Simulation summary

* F-terminated α-Al<sub>2</sub>O<sub>3</sub>(0001) (10.2 F/nm²), reaction AlI* + F* + HI(g) → AlI2* + HF(g) at a top Al atom (originally bonded to 3 F and 3 O), reconstructed surface, 1.37 nm² cell: ωB97M-V//r2SCAN+rVV10 (remark: not checked against measurements; a state may be metastable; the surface has many rebuilt forms, and lower ones may exist) ligand uptake energy (negative = exothermic) 0.63 eV
* adsorbate-free Ir(111) surface, ordered monolayer of the alcohol C12H26O (R-OH → RO* + ½ H2, R = dodecyl): optB88-vdW on rev-vdW-DF2 geometries (remark: this kind of calculation missed its lab check) surface density that minimises the energy per adsorbed molecule (3.93, 4.49 and 5.24 compared) 3.93 molecules/nm²
* monoclinic hafnium dioxide [P2<sub>1</sub>/c], nearest-neighbor H<sub>i</sub>–In<sub>Hf</sub> pair, most stable geometry for each charge state: HSEsol (remark: not checked against measurements) Ω<sub>rel</sub> at q = 0 3.8 Å³, rate of change of formation energy with (001) in-plane biaxial tensile strain at charge 0 -76 meV/%, strain coefficient of the formation energy for uniaxial stress along [100], tension positive, charge state q = 0 -32 meV/%
* beta-silicon carbide, Ga<sub>Si</sub> defect, N↑ − N↓ equivalent to 1 μB at q = 0 and 0 μB at q = -1: HISS (remark: from an extrapolated curve; such values missed their lab check) Franck–Condon shift d<sub>FC</sub> in charge state 0, from the geometry of charge state -1 0.39 eV, Huang–Rhys factor in charge state 0, starting from the geometry of charge state -1 8.0
* orthorhombic NiSi (nickel monosilicide) [Pnma], Sb<sub>Si</sub> defect: PBEsol on r2SCAN geometries (remark: not checked against measurements) heat of solution of antimony (references: bulk Sb and bulk Si) 1.70 eV
* reactant complex of the gas-phase protolysis NbH3Cp2 + HI → NbH2Cp2I + H2, singlet state: ωB97X-D3(BJ) molar entropy at 298 K and 1 bar referenced to the isolated reactants -134.1 J/(mol K), net charge of the first reactant fragment from Hirshfeld population analysis 0.07 e
* amorphous Ga-Zn oxide (Ga:Zn = 1:1), Ga atom (bonded to 4 O; 3.25 Å from the defect) at interstitial H (charge -1; as H on metal; nearest metals Zn at 1.6 Å, Zn at 1.7 Å, Ga at 2.8 Å, Ga at 3.3 Å and Zn at 3.4 Å): HSE06 on r2SCAN geometries (remark: such values missed their lab check; a learned potential made the glass; usually not the lowest form at this charge; includes a lasting rearrangement of the glass) C_Q(⁷¹Ga) 13.2 MHz
* thermal ALD of NiAl on Al/Ni-terminated NiAl(110) from Ni(dmap)2, then Al(CH3)3, doses: 10 Pa for 2 s then 100 Pa for 10 s, with 5 s purges, dmap: 1-dimethylamino-2-propoxide: a mean-field microkinetic model on RPBE//rev-vdW-DF2 (worse than guessing on published processes) (remark: this model missed its lab check; growth from the precursor alone may be false; the model has no sink for the precursor's carbon, so any that stays limits growth; no growth of NiAl, with solid C favoured; that may be false, as this functional puts deposition too far uphill) net GPC (Al, 200 °C) 0.00 atoms/nm², net GPC (Ni, 200 °C) 0.00 atoms/nm², net GPC (Al, 300 °C) 0.022 atoms/nm², net GPC (Ni, 300 °C) 0.00 atoms/nm²
* a Ge vacancy near the interface of SiO2 on Si0.5Ge0.5(001) strained to Si, 2.0 Å into the Si0.5Ge0.5 from interface 2, at a site bonded to 1 Ge + 3 Si, Fermi level at the VBM of Si0.5Ge0.5, against Ge: r2SCAN (remark: one site in one model; a nearby site is lower; a lower state of another sort isn't counted; the defect moves or rebonds away from this site; includes a wider rearrangement of the stack; not checked against measurements) formation energy (q = -2) 3.44 eV
* glassy InGaZnO<sub>4</sub>, O atom (neighbours Ga at 1.85 Å (which has 4 O), Zn at 2.07 Å (5 O), Zn at 2.12 Å (5 O), In at 2.18 Å (6 O)), pristine, quenched model 6, 1 eV broadening, energies calibrated against the measured ZnO peak: r2SCAN with a full core hole (remark: such values missed their lab check; a learned potential made the glass) X-ray absorption onset E<sub>onset</sub> at the O K edge (0.25 Mb criterion) 532.61 eV, O K-edge XAS centroid (528–548 eV) 538.43 eV, E<sub>peak</sub> (O K-edge XAS, peak 1 of 3) 534.6 eV, energy of the 2nd of 3 maxima in the oxygen K-edge X-ray absorption spectrum 538.8 eV, energy of the 3rd of 3 peaks in the O K-edge XAS spectrum 543.5 eV
* Co/Si-terminated CoSi<sub>2</sub>(110) with adsorbed SiFN(CH<sub>3</sub>)<sub>2</sub>: RPBE//rev-vdW-DF2 (remark: the same calculation in rev-vdW-DF2 missed its lab check; the surface itself rearranges) formation energy referenced to gas-phase CH<sub>4</sub>, NH<sub>3</sub>, SiH<sub>4</sub>, HF and H<sub>2</sub> 1.07 eV
* hydroxylated wurtzite ZnO(10-10), with 3.0 terminal OH, 3.0 bridging OH and 3.0 H2O per nm², reaction O-H* + SiH(NMe2)3 → O-SiH(NMe2)2* + HNMe2 (first ligand exchange), 1.34 nm² cell: HSE06-D3(BJ)//r2SCAN+rVV10 (remark: not checked against measurements) pre-reaction adsorption energy, negative when bound -0.81 eV, net reaction energy including product desorption, from separated reactants to separated products -0.36 eV, best-site reaction energy including product desorption, from separated reactants to separated products (best of the sites found) -1.15 eV